Si0.5Ge0.5(100)-(2×1), with one H on each dimer atom versus amorphous SiO2 with 4.1 OH per nm², initial uptake of SiHCl3 with no inhibitor, at 10 Pa precursor by transition-state theory on r2SCAN+rVV10 (no better than guessing on published processes) (remark: this method missed its lab check on sticking probabilities; first steps on ideal surfaces, not a film's selectivity; one patch of a glass that a learned potential made; the limits are for a further step that takes 1 s or no time; the slab has a lower form; this approach missed its lab check on selectivity; uptake on H-terminated SiGe may be too high) → lower bound of the base-10 logarithm of the relative uptake rate on hydrogen-terminated SiGe versus SiO2 at 400 °C -7.6, lower bound of the base-10 logarithm of the relative uptake rate on hydrogen-terminated SiGe versus SiO2 at 500 °C -6.3, lower bound of the base-10 logarithm of the relative uptake rate on hydrogen-terminated SiGe versus SiO2 at 600 °C -5.3, upper bound on log10 of the uptake rate ratio of H-terminated SiGe to SiO2 at 400 °C -5.4, upper bound on log10 of the uptake rate ratio of H-terminated SiGe to SiO2 at 500 °C -4.4, upper bound on log10 of the uptake rate ratio of H-terminated SiGe to SiO2 at 600 °C -3.7